Calculated properties

Q: What does r2SCAN give for orthorhombic La2CuAlS5 in Cmc2_1?
A: The K0 is 72 GPa.